{"compound": "amorphous InGaZnO4 (cooled at 270 K/ps)", "system": "O atom (of a hydroxyl; neighbours In at 2.15 Å (which has 6 O), In at 2.23 Å (5 O); H at 0.963 Å; 0.96 Å from the defect) at interstitial H (charge -1; as a hydroxyl; nearest metals In at 2.7 Å, In at 2.8 Å, Ga at 3.2 Å, In at 3.5 Å and Zn at 3.5 Å)", "method": "r²SCAN", "remark": "not checked against measurements; a learned potential made the glass; it may ionize in a larger cell; metals trap two of the electrons, and in HSE06 such forms are almost never as stable as charge +1; without the cell's charged background, about 0.2 eV higher per unit of positive charge; with the core hole its sign may differ", "initial-state O 1s binding-energy shift (relative to its element's mean in the defect-free film) [eV]": -0.11, "initial-state O 1s binding-energy shift (relative to the same atom without the defect) [eV]": 1.03}